Calculated properties

Formula  Symmetry  System  Theory  Remark  Result
H-covered InP(001)-2×2  -  reaction Ga(C2H5)3(g) + H* → Ga(C2H5)2* + C2H6(g) (exchange with a surface group; the molecule's C atom bonds to the surface group's H atom, and the rest of the molecule stays on the surface) at a surface P atom, one H per dimer, 1.39 nm² cell  rev-vdW-DF2//r2SCAN+rVV10  not checked against measurements; includes a rearrangement after desorption  max(Ej − Ei) over all states i and later states j of the reaction path, including the desorbed state 0.86 eV
one Rh atom on a free-standing 1H-WS2 monolayer with a top-bottom S vacancy pair at the closest possible separation  -  -  rev-vdW-DF2 on r2SCAN+rVV10 geometries  not checked against measurements  penetration barrier through the sheet from the landing site 3.21 eV
WSi2  I4/mmm  slip along [100] on the (011) plane, cut at d = 0.97 Å, in-plane biaxial strain ε∥ = +2% (tension positive)  LDA on r2SCAN geometries  not checked against measurements  unstable stacking fault energy γ_usf with relaxation only normal to the slip plane 1986 mJ/m²
ZnInGaO4  R3m  W on In's site, in the growth that favours it most, with chemical potentials relative to the elements of -0.36 eV for W and -0.02 eV for In  r2SCAN with HSE06 band edges  not checked against measurements  formation energy E_f of the defect with charge +3 for a Fermi level at the top of the valence band -6.21 eV; formation energy E_f of the defect with charge +2 for a Fermi level at the top of the valence band -4.25 eV; formation energy E_f of the defect with charge +1 for a Fermi level at the top of the valence band -1.63 eV; formation energy (EF = Eg/2) -1.66 eV
elementary step Ru(PF3)2* + * → Ru(PF3)* + PF3* on Ru(0001)  -  -  rev-vdW-DF2  this method missed its lab check; an earlier saddle may be higher  activation barrier relative to the adsorbed reactant 0.39 eV
bare Cu(111) surface  -  bis(ethylcyclopentadienyl)ruthenium adsorbed on a full inhibitor layer of 1,3-dimethylimidazol-2-ylidene (bound by IMe → C5H7N2* + ½ H2; 3.4 per nm²), less one molecule per cell,, supercell area 1.48 nm², p_gas = 10 Pa  transition-state theory on rev-vdW-DF2//r2SCAN+rVV10  not checked against measurements; with estimated vibrations  log10 of the equilibrium fractional coverage by the intact molecule at 250 °C, ignoring reactions -8.1
amorphous-phase HfO2, θ(F) = 6.7 nm⁻²  -  etch step *HfF4 + HF(g) → *HfF4-F + H (on 1 O) (HF splitting its H-F bond), initial bond lengths at one Hf site: Hf–O 1.96, 2.03, 2.03 Å, Hf–F 2.16, 2.18, 2.25, 2.43 Å, cell area 1.19 nm²  r2SCAN+rVV10  one patch of a glass that a learned potential made; one site of one small amorphous model; the saddle covers only a later part of the step; the surface is metastable, as it has a lower form  zero-point correction to the activation barrier from the adsorbed state 0.05 eV; ZPE(TS) − ZPE(separated reactants) 0.11 eV
beta-Si3N4  -  O_i–V_Si pair, charge -3, spin 1/2, about Cs symmetry, nucleus: Si with 4 N at 1.72 to 1.75 Å, 2.47 Å from the atom with the most spin, mean of 2 alike  PBEsol on HSE06 geometries  the isotropic part lacks core polarization  ²⁹Si Fermi contact term -2.85 MHz; axial component b of the ²⁹Si hyperfine tensor (A∥ = a + 2b) -2.71 MHz
CHCCHCCH adsorbed on Al/Ir-terminated IrAl(110)  -  -  RPBE//rev-vdW-DF2  the same calculation in rev-vdW-DF2 missed its lab check  formation energy w.r.t. CH4(g) + H2(g) 7.88 eV
MgAu2Ga  P63/mmc  r2SCAN lattice parameters and atomic positions  PBEsol  -  Fermi velocity averaged over the Fermi surface 11.5 ×10⁵ m/s
a-Al2O3 with an OH site density of 7.2 sites/nm²  -  reaction O-H* + Ru(EtCp)(dmpd) → O-Ru(dmpd)* + EtCpH (Ru(EtCp)(dmpd) = (2,4-dimethylpentadienyl)(ethylcyclopentadienyl)ruthenium), simulation cell cross-section 1.11 nm²  HSE06-D3(BJ)//r2SCAN+rVV10  r2SCAN+rVV10 missed its lab check on barriers; crowded by its periodic images; one patch of a glass that a learned potential made; the slab has a lower form  ETS − EIS, with the adsorbed state as initial state (IS) 2.01 eV; energy of the transition state with respect to the separated reactants 0.64 eV
cyclo[C(CH2CH3)CH2CH2CH2CH] adsorbed on Al/Ni-terminated NiAl(110)  -  -  detailed balance with unit sticking on optB88-vdW//rev-vdW-DF2  the same calculation in rev-vdW-DF2 missed its lab check on binding energies  common logarithm of the desorption rate coefficient k_des in s⁻¹ at 200 °C 8.6; common logarithm of the desorption rate coefficient k_des in s⁻¹ at 300 °C 10.0; common logarithm of the desorption rate coefficient k_des in s⁻¹ at 400 °C 10.9
surface reaction CH2C(CH2)NH2* → CH2C(CH2)NH* + H* on the Ni-terminated δ-Ni2Si(100) surface (axes b < a < c)  -  -  r2SCAN+rVV10//rev-vdW-DF2  the same calculation in rev-vdW-DF2 missed its lab check  activation barrier relative to the adsorbed reactant 1.36 eV
amorphous In-Ga-Zn oxide (In:Ga:Zn = 1:2:1)  -  O atom (bonded to 1 In, 2 Ga and 1 Zn at 1.85 to 2.24 Å) (the lower in coupling of 2 such), defect-free, quenched sample 1  r2SCAN with semicore states  such values missed their lab check; a learned potential made the glass  ¹⁷O quadrupolar coupling constant C_Q -2.27 MHz
TaIr  Pmma  crystal structure from r²SCAN, cell edges b, c, a in order of increasing length  r2SCAN  -  Sharvin conductance per unit area through the (001) plane 0.719 ×10¹⁵ S/m²; Sharvin conductance per unit area through the (100) plane 0.640 ×10¹⁵ S/m²; Sharvin conductance per unit area through the (010) plane 0.954 ×10¹⁵ S/m²; Sharvin conductance per unit area through the (110) plane 0.955 ×10¹⁵ S/m²; Sharvin conductance per unit area through the (101) plane 0.723 ×10¹⁵ S/m²; Sharvin conductance per unit area through the (011) plane 0.958 ×10¹⁵ S/m²
(100) surface of Si0.5Ge0.5 in the 2×1 reconstruction with one H at each end of every dimer  -  etch step (*Ge)2(*GeH)Si(OH) + H2O(g) → (*Ge)2Si(OH)2 + *GeH2 (H2O breaking the Si-Ge dimer bond), Si site, starting coordination 1 O (1.66 Å) + 3 Ge (2.39, 2.39, 2.46 Å), rupture of the 2.46 Å bond, lateral cell area 1.22 nm²  HSE06-D3(BJ)//r2SCAN+rVV10 with a ωB97M-V cluster correction  not checked against measurements; one random arrangement of the alloy  reactant adsorption energy (negative if bound) -0.42 eV; energy change on forming the product from the separated reactants -1.04 eV
substitutional Sn at the Co site 3.0 Å below the Co/Si-terminated CoSi(100) surface  -  -  BEEF-vdW on rescaled rev-vdW-DF2 geometries  the same calculation in rev-vdW-DF2 missed its lab check on pure metals; metastable, as a structure with a displaced host atom lies over 1 eV lower  energy of the impurity at this site relative to the same kind of site 4.3 Å deep (negative means more stable here) -0.71 eV
cleavage of a bond to I in SiI3OCH(CH2N(CH3)2)(CH3)* forming SiI2OCH(CH2N(CH3)2)(CH3)* and I* on NiSi(111) terminated by a mixed Ni/Si layer  -  -  RPBE//rev-vdW-DF2  not checked against measurements  energy change of the surface reaction, each species adsorbed on its own -1.22 eV
the gas-phase dissociative ionization e⁻ + AsHF2 → AsHF⁺ + F + 2 e⁻  -  -  B2GP-PLYP-D3(BJ)//ωB97X-D3(BJ)  not checked against measurements  minimum energy thermochemically required for the reaction at 0 K 13.80 eV
one-monolayer-thick SnS nanosheet adopting the SnS structure type  -  at +1% biaxial strain, uniform polarization reversal at fixed lattice, s is the path length over all atoms  r2SCAN+rVV10  not checked against measurements  relative energy at path length s = 0.13 Å (initial state taken as zero) 19.8 meV per 4-atom cell; relative energy at path length s = 0.33 Å (initial state taken as zero) 87.8 meV per 4-atom cell; relative energy at path length s = 0.5 Å (initial state taken as zero) 111.3 meV per 4-atom cell; relative energy at path length s = 0.71 Å (initial state taken as zero) 90.8 meV per 4-atom cell; relative energy at path length s = 0.86 Å (initial state taken as zero) 81.9 meV per 4-atom cell
α-cristobalite SiO2 (101) with silanol number αOH = 4.9 nm⁻² (single silanols)  -  C atom (bonded to 3 H and Al; one of 2 alike) of intact adsorbed AlMe2(OiPr), surface coverage 0.61 nm⁻²  HSE06 ΔSCF on r2SCAN+rVV10 geometries  its lab check passed, but had no case like this  C 1s core-electron binding energy (CEBE) from the adsorbate-free substrate's vacuum level on a scale anchored to one measured line 288.60 eV
tetragonal HfO2 in P42/nmc with Si on 12.5% of cation sites, dopants filling adjacent cation planes in sequence, normal to b of the polar phase  -  Hf28Si4O64 supercell, zero stress  PBEsol  not checked against measurements  shortest edge length of the pseudo-cubic unit cell 4.962 angstrom; intermediate pseudo-cubic cell parameter 5.052 angstrom; longest pseudocubic axis 5.096 angstrom
gas-phase dissociation Et2O → OEt + C2H5  -  parent molecule: diethyl ether  ωB97M-V//ωB97X-D3(BJ)  not checked against measurements; a structure keeps a stray imaginary mode  ΔE_diss(0 K) 3.52 eV
Y3Pd2Si3  Cmcm  r2SCAN structure, axes a < b < c  LAK + Boltzmann transport with a constant mean free path  the same calculation in r2SCAN missed its lab check; so anisotropic that a polycrystal's value can lie far from the mean  effective carrier density derived from the magnitude of the averaged Hall coefficient at 295 K 1.38 ×10²² cm⁻³; ratio of Hall mobility to mean free path (in nm) at 295 K 1.38 cm²/Vs